First-principles data

According to r2SCAN+rVV10, one NH3 molecule in porous OSG (SiCOH) with CH3/Si = 2/3 (Si27C18O45H54 cell) (at one cell's bottleneck, centred 1.95 Å from the nearest atom of the undisturbed glass, closest contact H to H 2.35 Å, at the transition state) (remark: the glass is a bond-switching model; what the saddle joins is unconfirmed; one of the path's saddles is unconfirmed, so the barrier may be too low; a lower path may be missing) has a harmonic wavenumber of the guest with the glass held still (highest mode) of 3570 cm-1, a harmonic wavenumber of the guest with the glass held still (2nd highest mode) of 3570 cm-1, a harmonic wavenumber of the guest with the glass held still (3rd highest mode) of 3450 cm-1, a harmonic wavenumber of the guest with the glass held still (4th highest mode) of 1650 cm-1, a harmonic wavenumber of the guest with the glass held still (5th highest mode) of 1640 cm-1 and a harmonic wavenumber of the guest with the glass held still (6th highest mode) of 1030 cm-1. According to r2SCAN+rVV10, one H2 molecule in borophosphosilicate glass with three B and two P to 14 Si (modelled as Si28B6P4O75) (at one cell's lowest site, centred 2.86 Å from the nearest atom of the undisturbed glass, closest contact H to B 2.84 Å, at rest) (remark: the glass is a bond-switching model) has a harmonic wavenumber of the guest with the glass held still (highest mode) of 4350 cm-1, a harmonic wavenumber of the guest with the glass held still (2nd highest mode) of 330 cm-1, a harmonic wavenumber of the guest with the glass held still (3rd highest mode) of 240 cm-1 and a harmonic wavenumber of the guest with the glass held still (4th highest mode) of 150 cm-1. According to r2SCAN+rVV10, one Ar atom in phosphosilicate glass with one P to eight Si (modelled as Si32P4O74) (at one cell's lowest site, centred 2.88 Å from the nearest atom of the undisturbed glass, closest contact Ar to O 2.95 Å, at rest) (remark: the glass is a bond-switching model) has a harmonic wavenumber of the guest with the glass held still (highest mode) of 130 cm-1, a harmonic wavenumber of the guest with the glass held still (2nd highest mode) of 100 cm-1 and a harmonic wavenumber of the guest with the glass held still (3rd highest mode) of 50 cm-1. At the r2SCAN+rVV10 level, one CH4 molecule in SiO2 (amorphous) (at one cell's bottleneck, in a ring of 9 Si and 9 O atoms, centred 2.05 Å from the nearest atom of the undisturbed glass, closest contact H to O 1.96 Å, at the transition state) (remark: a learned potential made the glass) shows a harmonic wavenumber of the guest with the glass held still (7th highest mode) of 1360 cm-1, a harmonic wavenumber of the guest with the glass held still (8th highest mode) of 1340 cm-1, a harmonic wavenumber of the guest with the glass held still (9th highest mode) of 1320 cm-1, a harmonic wavenumber of the guest with the glass held still (10th highest mode) of 450 cm-1, a harmonic wavenumber of the guest with the glass held still (11th highest mode) of 430 cm-1 and a harmonic wavenumber of the guest with the glass held still (12th highest mode) of 370 cm-1. According to r2SCAN+rVV10, one H2O molecule in Si4O5N2 (amorphous) (at one cell's lowest site, centred 2.3 Å from the nearest atom of the undisturbed glass, closest contact H to O 1.82 Å, at rest) (remark: a learned potential made the glass; for the intact gas, which may also react with the glass) has a harmonic wavenumber of the guest with the glass held still (highest mode) of 3770 cm-1, a harmonic wavenumber of the guest with the glass held still (2nd highest mode) of 3440 cm-1, a harmonic wavenumber of the guest with the glass held still (3rd highest mode) of 1590 cm-1, a harmonic wavenumber of the guest with the glass held still (4th highest mode) of 830 cm-1, a harmonic wavenumber of the guest with the glass held still (5th highest mode) of 600 cm-1 and a harmonic wavenumber of the guest with the glass held still (6th highest mode) of 390 cm-1. At the r2SCAN+rVV10 level, one HF molecule in organosilicate glass (SiCOH) with one methyl group to each Si (modelled as Si22C22O33H66) (at one cell's bottleneck, centred 1.89 Å from the nearest atom of the undisturbed glass, closest contact H to H 2.02 Å, at the transition state) (remark: the glass is a bond-switching model; a lower path may be missing; the top is approximate, as no saddle converged) shows a harmonic wavenumber of the guest with the glass held still (highest mode) of 3970 cm-1, a harmonic wavenumber of the guest with the glass held still (2nd highest mode) of 280 cm-1, a harmonic wavenumber of the guest with the glass held still (3rd highest mode) of 120 cm-1, a harmonic wavenumber of the guest with the glass held still (4th highest mode) of 100 cm-1 and a harmonic wavenumber of the guest with the glass held still (5th highest mode) of 70 cm-1. According to r2SCAN+rVV10, one CO2 molecule in amorphous SiC:H with a hydrogen content of 42 at.% (simulation cell Si40C44H60) (at one cell's lowest site, centred 2.15 Å from the nearest atom of the undisturbed glass, closest contact O to H 2.11 Å, at rest) (remark: the glass is a bond-switching model; for the intact gas, which may also react with the glass) has a harmonic wavenumber of the guest with the glass held still (highest mode) of 2400 cm-1, a harmonic wavenumber of the guest with the glass held still (2nd highest mode) of 1350 cm-1, a harmonic wavenumber of the guest with the glass held still (3rd highest mode) of 620 cm-1, a harmonic wavenumber of the guest with the glass held still (4th highest mode) of 560 cm-1, a harmonic wavenumber of the guest with the glass held still (5th highest mode) of 180 cm-1 and a harmonic wavenumber of the guest with the glass held still (6th highest mode) of 170 cm-1. According to r2SCAN+rVV10, one N2 molecule in hydrogenated amorphous carbon with 36 atomic percent hydrogen (simulated as C96H54) (at one cell's lowest site, centred 2.67 Å from the nearest atom of the undisturbed glass, closest contact N to H 2.53 Å, at rest) (remark: the glass is a bond-switching model; for the intact gas, which may also react with the glass) has a harmonic wavenumber of the guest with the glass held still (highest mode) of 2470 cm-1, a harmonic wavenumber of the guest with the glass held still (2nd highest mode) of 130 cm-1, a harmonic wavenumber of the guest with the glass held still (3rd highest mode) of 110 cm-1, a harmonic wavenumber of the guest with the glass held still (4th highest mode) of 90 cm-1, a harmonic wavenumber of the guest with the glass held still (5th highest mode) of 70 cm-1 and a harmonic wavenumber of the guest with the glass held still (6th highest mode) of 40 cm-1. At the r2SCAN+rVV10 level, one CO molecule in a-SiN:H with 20 at.% H (Si44N62H26 model) (at one cell's lowest site, centred 2.91 Å from the nearest atom of the undisturbed glass, closest contact C to H 2.39 Å, at rest) (remark: the glass is a bond-switching model; for the intact gas, which may also react with the glass) shows a harmonic wavenumber of the guest with the glass held still (highest mode) of 2160 cm-1, a harmonic wavenumber of the guest with the glass held still (2nd highest mode) of 140 cm-1, a harmonic wavenumber of the guest with the glass held still (3rd highest mode) of 120 cm-1, a harmonic wavenumber of the guest with the glass held still (4th highest mode) of 80 cm-1, a harmonic wavenumber of the guest with the glass held still (5th highest mode) of 40 cm-1 and a harmonic wavenumber of the guest with the glass held still (6th highest mode) of 40 cm-1. At the r2SCAN+rVV10 level, one CH4 molecule in hydrogenated amorphous SiCN with 39 atomic percent hydrogen (simulated as Si36N22C28H54) (at one cell's bottleneck, in a ring of 13 Si, 10 C and 3 N atoms, centred 1.67 Å from the nearest atom of the undisturbed glass, closest contact H to H 1.75 Å, at the transition state) (remark: the glass is a bond-switching model) shows a harmonic wavenumber of the guest with the glass held still (highest mode) of 3250 cm-1, a harmonic wavenumber of the guest with the glass held still (2nd highest mode) of 3170 cm-1, a harmonic wavenumber of the guest with the glass held still (3rd highest mode) of 3150 cm-1, a harmonic wavenumber of the guest with the glass held still (4th highest mode) of 3040 cm-1, a harmonic wavenumber of the guest with the glass held still (5th highest mode) of 1560 cm-1 and a harmonic wavenumber of the guest with the glass held still (6th highest mode) of 1550 cm-1. At the r2SCAN+rVV10 level, one H2 molecule in hydrogen-free a-SiOC containing 9 at.% carbon (Si42C10O64 cell) (at one cell's bottleneck, in a ring of 7 Si and 7 O atoms, centred 2.3 Å from the nearest atom of the undisturbed glass, closest contact H to O 2.21 Å, at the transition state) (remark: the glass is a bond-switching model) shows a harmonic wavenumber of the guest with the glass held still (highest mode) of 4430 cm-1, a harmonic wavenumber of the guest with the glass held still (2nd highest mode) of 650 cm-1, a harmonic wavenumber of the guest with the glass held still (3rd highest mode) of 480 cm-1, a harmonic wavenumber of the guest with the glass held still (4th highest mode) of 430 cm-1 and a harmonic wavenumber of the guest with the glass held still (5th highest mode) of 330 cm-1. At the r2SCAN+rVV10 level, one Ar atom in amorphous SiO2 containing one OH for every six silicon atoms (simulated as Si36O75H6) (at one cell's lowest site, centred 3.49 Å from the nearest atom of the undisturbed glass, closest contact Ar to O 3.49 Å, at rest) (remark: the glass is a bond-switching model) shows a harmonic wavenumber of the guest with the glass held still (highest mode) of 40 cm-1 and a harmonic wavenumber of the guest with the glass held still (2nd highest mode) of 20 cm-1. At the r2SCAN+rVV10 level, one HCl molecule in H-containing amorphous SiOCN (11 at.% H, simulated as Si40O40N18C10H14) (at one cell's bottleneck, in a ring of 10 Si, 3 C, 2 N and 5 O atoms, centred 2.26 Å from the nearest atom of the undisturbed glass, closest contact H to O 1.34 Å, at the transition state) (remark: the glass is a bond-switching model; for the intact gas, which may also react with the glass) shows a harmonic wavenumber of the guest with the glass held still (highest mode) of 2010 cm-1, a harmonic wavenumber of the guest with the glass held still (2nd highest mode) of 850 cm-1, a harmonic wavenumber of the guest with the glass held still (3rd highest mode) of 570 cm-1, a harmonic wavenumber of the guest with the glass held still (4th highest mode) of 320 cm-1 and a harmonic wavenumber of the guest with the glass held still (5th highest mode) of 190 cm-1. According to r2SCAN+rVV10, one NH3 molecule in FSG (SiOF) with 7 at.% F (modeled as Si36F8O68) (at one cell's lowest site, centred 2.16 Å from the nearest atom of the undisturbed glass, closest contact H to F 2.01 Å, at rest) (remark: the glass is a bond-switching model) has a harmonic wavenumber of the guest with the glass held still (highest mode) of 3550 cm-1, a harmonic wavenumber of the guest with the glass held still (2nd highest mode) of 3520 cm-1, a harmonic wavenumber of the guest with the glass held still (3rd highest mode) of 3420 cm-1, a harmonic wavenumber of the guest with the glass held still (4th highest mode) of 1640 cm-1, a harmonic wavenumber of the guest with the glass held still (5th highest mode) of 1630 cm-1 and a harmonic wavenumber of the guest with the glass held still (6th highest mode) of 1290 cm-1. At the r2SCAN+rVV10 level, one HF molecule in amorphous Si:H at 10 at.% H concentration (cell composition H12Si108) (at one cell's lowest site, centred 2.31 Å from the nearest atom of the undisturbed glass, closest contact H to H 1.51 Å, at rest) (remark: a learned potential made the glass; for the intact gas, which may also react with the glass) shows a harmonic wavenumber of the guest with the glass held still (highest mode) of 3550 cm-1, a harmonic wavenumber of the guest with the glass held still (2nd highest mode) of 440 cm-1, a harmonic wavenumber of the guest with the glass held still (3rd highest mode) of 390 cm-1, a harmonic wavenumber of the guest with the glass held still (4th highest mode) of 170 cm-1, a harmonic wavenumber of the guest with the glass held still (5th highest mode) of 80 cm-1 and a harmonic wavenumber of the guest with the glass held still (6th highest mode) of 70 cm-1. At the r2SCAN+rVV10 level, one Ar atom in Si2N2O (amorphous) (at one cell's lowest site, centred 2.42 Å from the nearest atom of the undisturbed glass, closest contact Ar to O 2.61 Å, at rest) (remark: a learned potential made the glass) shows a harmonic wavenumber of the guest with the glass held still (highest mode) of 230 cm-1, a harmonic wavenumber of the guest with the glass held still (2nd highest mode) of 180 cm-1 and a harmonic wavenumber of the guest with the glass held still (3rd highest mode) of 90 cm-1. According to r2SCAN+rVV10, one H2 molecule in organosilicate glass (SiCOH) with CH3/Si = 1/3 (Si30C10O55H30 model) (at one cell's bottleneck, in a ring of 13 Si and 13 O atoms, centred 1.55 Å from the nearest atom of the undisturbed glass, closest contact H to H 2.10 Å, at the transition state) (remark: the glass is a bond-switching model) has a harmonic wavenumber of the guest with the glass held still (highest mode) of 4430 cm-1, a harmonic wavenumber of the guest with the glass held still (2nd highest mode) of 510 cm-1, a harmonic wavenumber of the guest with the glass held still (3rd highest mode) of 340 cm-1, a harmonic wavenumber of the guest with the glass held still (4th highest mode) of 230 cm-1 and a harmonic wavenumber of the guest with the glass held still (5th highest mode) of 220 cm-1. According to r2SCAN+rVV10, one NO molecule in hydrogenated amorphous SiCN with 21 atomic percent hydrogen (simulated as Si46N32C26H28) (at one cell's lowest site, centred 2.15 Å from the nearest atom of the undisturbed glass, closest contact N to H 2.45 Å, at rest) (remark: the glass is a bond-switching model; bonds of the glass change; the search can miss sites where the gas takes an electron or reacts; for the intact gas, which may also react with the glass) has a harmonic wavenumber of the guest with the glass held still (highest mode) of 1830 cm-1, a harmonic wavenumber of the guest with the glass held still (2nd highest mode) of 240 cm-1, a harmonic wavenumber of the guest with the glass held still (3rd highest mode) of 170 cm-1, a harmonic wavenumber of the guest with the glass held still (4th highest mode) of 90 cm-1, a harmonic wavenumber of the guest with the glass held still (5th highest mode) of 80 cm-1 and a harmonic wavenumber of the guest with the glass held still (6th highest mode) of 60 cm-1. At the r2SCAN+rVV10 level, one Ne atom in Al2O3 (amorphous) (at one cell's lowest site, centred 2.49 Å from the nearest atom of the undisturbed glass, closest contact Ne to Al 2.62 Å, at rest) (remark: a learned potential made the glass) shows a harmonic wavenumber of the guest with the glass held still (highest mode) of 170 cm-1, a harmonic wavenumber of the guest with the glass held still (2nd highest mode) of 160 cm-1 and a harmonic wavenumber of the guest with the glass held still (3rd highest mode) of 120 cm-1. At the r2SCAN+rVV10 level, one CH4 molecule in H-containing amorphous SiBCN (8 at.% H, simulated as Si28B24N54C8H10) (at one cell's lowest site, centred 2.61 Å from the nearest atom of the undisturbed glass, closest contact H to H 2.04 Å, at rest) (remark: the glass is a bond-switching model; bonds of the glass change; for the intact gas, which may also react with the glass; counted from a lower form of the glass) shows a harmonic wavenumber of the guest with the glass held still (13th highest mode) of 200 cm-1, a harmonic wavenumber of the guest with the glass held still (14th highest mode) of 190 cm-1 and a harmonic wavenumber of the guest with the glass held still (15th highest mode) of 130 cm-1.